Simulation summary

Within DFT-r2SCAN, Cd₆SeS₂Te₃ (P31m) is found to have a formation energy of -0.65 eV atom⁻¹.
Within DFT (LDA), MoTiGe₄ (P2/c) (remark: doubtful: it includes the strain energy of another functional's geometry) is found to have a formation energy of -0.33 eV atom⁻¹.
AlScN₂ (I4₁/amd) was studied in r2SCAN+rVV10 (remark: doubtful: it includes the strain energy of another functional's geometry), where its formation energy equals -1.79 eV atom⁻¹.
Within PBE+U, Ta₂Bi₂EuO₉ (Aea2) is found to have a formation energy of -2.83 eV atom⁻¹.
As measured, HfC (Fm-3m) has a formation enthalpy of -225.9 kJ/mol (cubic, 298 K). Within AM05, rock salt hafnium monocarbide (Fm-3m) is found to have a formation energy of -1.00 eV atom⁻¹.
InAlCuO4 (R3m) was studied in DFT-PBEsol (remark: doubtful: it includes the strain energy of another functional's geometry), where its formation energy equals -1.79 eV atom⁻¹.
As measured, LaAs (Fm-3m) has a formation enthalpy of -73 kcal/mol (NaCl structure). Within DFT-PBE, rock salt lanthanum monoarsenide is found to have a formation energy of -1.57 eV atom⁻¹.
alpha-SnCN₂H₅I₃ (Amm2) was studied in PET-OMat-S (machine-learned potential), where its formation energy equals -0.43 eV atom⁻¹.
Within DFT-PBE, CsRb3I2Br2 (I4/mmm) is found to have a formation energy of -1.71 eV atom⁻¹.
Within SevenNet-l3i5 (machine-learned potential), Sn₂KCsI₆ (P4/mmm) is found to have a formation energy of -1.01 eV atom⁻¹.
Within DFT-PBE, Cd₂Ba₃As₄ (C2/m) is found to have a formation energy of -0.84 eV atom⁻¹.
Ir2Ni2GeSi (P-6m2) was studied in DFT-PBE, where its formation energy equals -0.30 eV atom⁻¹.
SnGe₂O₆ (C222) was studied in DFT-PBE, where its formation energy equals -1.46 eV atom⁻¹.
Within DFT (LDA), CdPbPF (P4/nmm) is found to have a formation energy of -0.88 eV atom⁻¹.
AlNi₆Ru (P4/mmm) was studied in SevenNet-0 (machine-learned potential), where its formation energy equals -0.20 eV atom⁻¹.
Within DFT-PBEsol, Sn₂CuAu (P3m1) is found to have a formation energy of -0.15 eV atom⁻¹.
Pb₈SSe₄Te₃ (P3m1) was studied in DFT (LDA) (remark: doubtful: it includes the strain energy of another functional's geometry), where its formation energy equals -0.32 eV atom⁻¹.
Ti₃Hf₃C₄ (P3m1) was studied in DFT (LDA) (remark: doubtful: it includes the strain energy of another functional's geometry), where its formation energy equals -0.74 eV atom⁻¹.
TaTiSi (P3212) was studied in DFT-r2SCAN, where its formation energy equals -0.41 eV atom⁻¹.
TiAgS₂ (R3m) was studied in DFT-PBE, where its formation energy equals -0.84 eV atom⁻¹.
PtTiSe₄ (P-3m1) was studied in rev-vdW-DF2, where its formation energy equals -0.75 eV atom⁻¹.
Within SevenNet-0+D3(BJ) (machine-learned potential), In₂Cd₃GeO₈ (Cm) is found to have a formation energy of -1.41 eV atom⁻¹.
Within DFT-PBE, TiCrCN (Cm) is found to have a formation energy of -0.76 eV atom⁻¹.
Co₂BaAs₄ (Fddd) was studied in DFT-PBE, where its formation energy equals -0.44 eV atom⁻¹.
A-site-ordered perovskite Co₂LaBaO₆ was studied in AM05 (remark: doubtful: it includes the strain energy of another functional's geometry), where its formation energy equals -2.04 eV atom⁻¹.
TiKOSe (Pmm2) was studied in DFT-PBEsol, where its formation energy equals -1.56 eV atom⁻¹.
Within WC, SnZrPbSrO₆ (I-4) (remark: doubtful: it includes the strain energy of another functional's geometry) is found to have a formation energy of -2.44 eV atom⁻¹.
WTiTe₈ (P422) was studied in optB88-vdW, where its formation energy equals -0.13 eV atom⁻¹.
Within PW91, Ni₃Pt₃CoMn (P-4m2) (remark: doubtful: it includes the strain energy of another functional's geometry) is found to have a formation energy of -0.15 eV atom⁻¹.
CuZnO2 (P3m1) was studied in MACE-MPA-0 (machine-learned potential), where its formation energy equals -1.05 eV atom⁻¹.
When Pb3SO6 (P21/m) is measured, the formation enthalpy is -334.4 kcal/mol, or -1.45 eV/atom (298 K). Within DFT-PBEsol, dibasic lead sulfate (Pb₃SO₆) (P2₁/m) (remark: doubtful: it includes the strain energy of another functional's geometry) is found to have a formation energy of -1.37 eV atom⁻¹.
Within PET-OMat-S+D3(BJ) (machine-learned potential), Na3HI2 (P4/mmm) is found to have a formation energy of -0.98 eV atom⁻¹.